Computed values

(1 0 0) VW4Mo4 surface (space group Fmmm, orthorhombic) / r2SCAN / γ_surf 3.3 J m⁻²
Ge2O3F2 (space group C2/c, monoclinic) / r2SCAN / total magnetic moment per atom 0.0 Bohr magnetons per atom
HgAl2SiSb4 (space group I-42m, tetragonal), temperature: 600, bands: hse06, carriers: electrons, doping: 19 / phonons at Γ and the response to a field (r2SCAN) / ε_static as supplied to AMSET 16.0 / effective polar-optical-phonon (POP) energy 16 meV
DyScSb2 (space group R-3m, rhombohedral) / phonons alone in r2SCAN, at 300 K / r2SCAN electron mean free path at 300 K 31.4 nm
(10-11) ordered K0.5Na0.5O surface (space group P6_3/mmc, hexagonal) / r2SCAN / valence band maximum below the vacuum level 1.8 eV
GdAu3O6 (space group R-3, rhombohedral) / r2SCAN / density ρ 10.69 g cm⁻³ / atomisation energy per atom 4.15 eV per atom
(0 1 0) Cs2LuGaO4 surface (space group Cc, monoclinic) / r2SCAN / γ_surf 0.5 J m⁻²
Ag3TaTe4 (space group P-43m, cubic), temperature: 300 / r2SCAN / maximum directional lattice thermal conductivity at 300 K from the Boltzmann transport equation with r2SCAN 2.31 W/mK / isotopically pure average lattice thermal conductivity at 300 K (r2SCAN, BTE) 2.32 W/mK / 4ph share of heat-carrying phonon scattering at T = 300 K in r2SCAN 30 % / phonon mean free path at 50% cumulative lattice thermal conductivity at 300 K (BTE, r2SCAN) 104.3 nm / lattice thermal conductivity along the a axis at 300 K from the Boltzmann transport equation with r2SCAN 2.31 W/mK / component of the lattice thermal conductivity tensor along b at 300 K (DFT-r2SCAN, BTE) 2.31 W/mK
LuNbO3 (space group P21) / r2SCAN+rVV10 / total magnetic moment per atom 0.0 Bohr magnetons per atom
full-Heusler Ru2ZrSn, temperature: 300, mass of: Zr, mass: 47.9 / Boltzmann equation in r2SCAN+rVV10, with Zr's mass set to 47.9 / mean relative phonon linewidth at 300 K (BTE, r2SCAN, one element's mass changed) 0.30 % / relative coherence contribution to the lattice thermal conductivity at 300 K (BTE, r2SCAN, one element's mass changed) 0.54 % / 4-phonon to total scattering rate ratio τ_4ph⁻¹/τ_tot⁻¹ for heat-carrying modes with one element's mass rescaled (phonon BTE, r2SCAN, 300 K) 4.8 % / mean free path above which phonons carry half of the heat at 300 K (Boltzmann transport equation, r²SCAN, altered mass for one element) 58.4 nm
ZrAg2 (space group I4/mmm, tetragonal) / r2SCAN / E_form 0.0 eV per atom
In2TeS4 (space group I4/m, tetragonal) / r2SCAN+rVV10 / shear elastic modulus 18 GPa / Young's modulus 45 GPa